First-principles data

## rearranged form of bare monoclinic HfO2(001), after replacing 2.8 O per nm² by S, reaction O(surface) + 1/2 S2(g) → S(surface) + 1/2 O2(g), 1.05 nm² cell
r2SCAN+rVV10 results
remark: not checked against measurements
integral reaction energy at this coverage, averaged from zero coverage: 1.39 eV

## the gas-phase ion-pair formation e⁻ + Mo(CO)(CNMe) → Mo(CO)⁺ + CNMe⁻ (as loosely held pieces) + e⁻, CNMe: methyl isocyanide
PBE0-D3(BJ)//ωB97X-D3(BJ) results
remark: not checked against measurements; a ground state's spin is unsure
0 K thermochemical limit for the reaction: 8.64 eV

## In4AsP3 (P-43m), fluorine incorporated on the phosphorus sublattice, ordered alloy, chemical potentials referenced to the elemental phases
r2SCAN+rVV10 with HSE06 band edges results
remark: not checked against measurements
defect formation energy E^f for a mid-gap Fermi level: -1.81 eV
preferred defect charge q with the electron chemical potential at mid-gap: 0.00 e

## CH3NH(ads) on the mixed Si–Ti termination of C54-TiSi2(131) (unit cell edges a < b < c)
rev-vdW-DF2 results
remark: this method missed its lab check
reaction energy to form it from the gases CH4, NH3 and H2: -0.25 eV

## F⁻-induced Y–O bond scission in the Y2O3 model cluster Y(OH)F(H2O)-OY(OH)2(H2O) in water, extra explicit waters: 3, etchant: 1 M, path: new group binds to the metal first
LC-ωPBE-D3(BJ)/SMD//B3LYP-D4 results
remark: this method missed its lab check; the change with temperature is unreliable; the metal has fewer neighbors than in many solids, so may react far more easily than its film; the metal may hold too few waters; ωB97M-V's barriers on metals are below measured ones; forms with a further bridge, which can be much lower, were left out
log₁₀(k_TST/s⁻¹) per bond (80 °C, [etchant] = 1 M): 6.6

## hexagonal lanthanum oxide, palladium incorporated on the lanthanum sublattice
DD-RSH-CAM results
remark: a charge may not be stable
emission bandwidth at 300 K for hole capture by a center of charge -2: 0.86 eV

## crystalline silicon (Fd-3m) with 9.2×10²⁰ cm⁻³ of tellurium impurities occupying 1.85% of the lattice sites, without spin-orbit coupling, periodic arrangement of neutral dopant atoms, undoped bulk r2SCAN cell dimensions
LAK on r2SCAN geometries results
remark: not checked against measurements
ΔE_C on doping, lowest sublevel of the split edge: -0.187 eV
unfolded spectral weight of the lowest component of the split conduction band minimum: 81 %
E(2nd-lowest split CBM level, doped) − E_CBM(undoped): 0.119 eV
spectral weight (split conduction band edge, 2nd-lowest level): 13 %

## bilayer of α-In2Se3-type Ga2Se3 (fourfold side down) sliding from AbBcA BcCaB to AbBcA CaAbC stacking, site order: bottom to top, uppercase = anion
DFT (LDA) results
remark: not checked against measurements; rough, as the gap is nearly or fully closed; the LDA lacks long-range dispersion
interlayer binding energy (in AbBcA BcCaB stacking): 10.39 meV/Å²